Computed values

Within RPBE, Ga at the coincidence interface of Mo(110) with N-terminated TiN(111) (one solute atom per 0.98 nm², matched at 14:13 surface cells, rotated by 0.8°, TiN strained by 0.2% and -2.7%) (remark: the same calculation in r2SCAN missed its lab check; an idealized interface, with no sites tried inside the TiN; the fracture surfaces are metastable) is found to have a free-surface minus interface segregation energy per solute atom (Rice-Wang, negative = embrittling), with the solute on the TiN fracture surface of -0.98 eV.
Within r2SCAN, Sn segregant at the coincidence interface between Mo(110) and β-Si3N4(0001) (one solute atom per 1.05 nm², matched at 15:2 surface cells, rotated by 19.5°, Si3N4 strained by 3.6% and 1.5%) (remark: this method missed its lab check; an idealized interface, with no sites tried inside the Si3N4; the fracture surfaces are metastable; the parted face has a broken bond, near which the guest sits; includes a transfer of charge that parted faces wouldn't have) is found to have a free-surface minus interface segregation energy per solute atom (Rice-Wang, negative = embrittling), with the solute on the Si3N4 fracture surface of -1.41 eV and a segregation-induced change in W_sep per unit area (solute staying on the Si3N4 fracture surface) of -0.21 J m-2.
Within r2SCAN, Zr substituting for Hf at the (-111) twin boundary in monoclinic HfO2 (charge 0, one solute atom per 1.32 nm²) (remark: not checked against measurements) is found to have a free-surface minus interface segregation energy per solute atom (Rice-Wang, negative = embrittling), with the solute at its as-cleaved surface site of 0.05 eV, a ΔW_sep (solute at its as-cleaved surface site) of 0.01 J m-2 and a solute segregation energy to the free surface of HfO2, substitutional bulk reference, no migration to another surface site after cleavage (negative favours segregation) of -0.06 eV.
interstitial C at the coincidence interface of NiAl(110) with Si-terminated 3C-SiC(111) (one solute atom per 1.16 nm², matched at 10:14 surface cells, rotated by 10.9°, SiC strained by 1.4% and -0.6%) was studied in RPBE (remark: the same calculation in r2SCAN missed its lab check; an idealized interface, with no sites tried inside the SiC), where its free-surface minus interface segregation energy per solute atom (Rice-Wang, negative = embrittling), with the solute on the NiAl fracture surface equals 0.11 eV.
palladium at a Σ = 17 (410)[001] symmetrical tilt boundary in an fcc copper bicrystal (one solute atom per 0.79 nm²) was studied in PBEsol (remark: only its sign in r2SCAN was checked against measurements), where its solute-induced change in the work of separation per solute atom in the Rice-Wang model, lowest-energy site on either fracture surface (negative = embrittling) equals 0.39 eV.
Within r2SCAN, O at the Σ17 (530)[001] symmetric tilt boundary in bcc W (one solute atom per 0.88 nm²) (remark: only its sign was checked against measurements) is found to have a free-surface minus interface segregation energy per solute atom (Rice-Wang, negative = embrittling), with the solute at its as-cleaved surface site of -2.35 eV and a ΔW_sep (solute at its as-cleaved surface site) of -0.43 J m-2.
Cl substituting for Mo at the coincidence interface of tetragonal MoSi2(110) with TiN(001) (one solute atom per 1.06 nm², matched at 6:12 surface cells, rotated by 1.7°, TiN strained by 2.7% and -3.8%) was studied in RPBE (remark: the same calculation in r2SCAN missed its lab check; an idealized interface, with no sites tried inside the TiN; a lower, rearranged form on a fracture surface isn't counted), where its free-surface minus interface segregation energy per solute atom (Rice-Wang, negative = embrittling), with the solute on the TiN fracture surface equals -2.83 eV.
Mg replacing Ru at the coincidence interface of RuAl(110) with O-terminated α-quartz SiO2(0001) (one solute atom per 1.26 nm², matched at 10:6 surface cells, rotated by 0°, SiO2 strained by 1.1% and -1%) was studied in RPBE (remark: the same calculation in r2SCAN missed its lab check; an idealized interface, with no sites tried inside the SiO2; the partner has distorted; the host has moments that may be an artifact; the interface was relaxed in a higher electronic state; the conductor would break within itself first; the fracture surfaces are metastable; the bare oxygen-rich face may have a lower form), where its free-surface minus interface segregation energy per solute atom (Rice-Wang, negative = embrittling), with the solute on the RuAl fracture surface equals 1.65 eV.
Within PBEsol, substitutional Cu on Si sites at the (111) twin boundary of MnP-type NiSi (one solute atom per 1.14 nm²) (remark: not checked against measurements; the cut leaves faces that lie above the crystal's plain ones) is found to have a solute-induced change in the work of separation per solute atom in the Rice-Wang model, lowest-energy site on either fracture surface (negative = embrittling) of -0.49 eV.
Within RPBE, Cr at a Σ = 11 (113)[1-10] symmetric tilt GB in body-centred cubic Mo (one solute atom per 0.99 nm²) (remark: only its sign in r2SCAN was checked against measurements) is found to have a free-surface minus interface segregation energy per solute atom (Rice-Wang, negative = embrittling), with the solute at its as-cleaved surface site of 0.54 eV.
Within PBEsol, Cu substituting for Ni at the coincidence interface of NiAl(110) with Ru(0001) (one solute atom per 0.93 nm², matched at 8:15 surface cells, rotated by 30°, Ru strained by -0.2% and -2.2%) (remark: the same calculation in r2SCAN missed its lab check; an idealized interface, with no sites tried inside the Ru; the conductor would break within itself first) is found to have a Δ(2γ_int) per solute atom in the Rice-Wang model, solute on the Ru fracture surface (negative = embrittling) of 1.24 eV.
Si replacing Ni at the metastable variant of the coincidence interface between NiAl(110) and wurtzite AlN(000-1) with N termination (one solute atom per 0.93 nm², matched at 8:11 surface cells, rotated by 12.4°, AlN strained by 3.7% and -2.7%) was studied in RPBE (remark: the same calculation in r2SCAN missed its lab check; an idealized interface, with no sites tried inside the AlN; the clean interface may be only metastable; the conductor would break within itself first; the fracture surfaces are metastable; includes a transfer of charge that parted faces wouldn't have), where its free-surface minus interface segregation energy per solute atom (Rice-Wang, negative = embrittling), with the solute on the AlN fracture surface equals -3.26 eV.